compound	system	method	remark	shortest bond length O-Hf [Å]	longest bond length O-Hf [Å]	bond length O-C (to the adsorbate) [Å]
fluorinated monoclinic HfO2(001), with 7.6 bridging F per nm²	surface O atom (bonded to 2 Hf, and to C of the adsorbate; 0.1 Å below the adsorbate-free surface's top heavy atom) beside intact adsorbed hexafluoroacetylacetone (enol), coverage 0.95 per nm²	r2SCAN+rVV10	one of several forms of this termination; the surface is metastable, as it has a lower form; at best metastable, as a reacted form is lower	2.07	2.17	1.45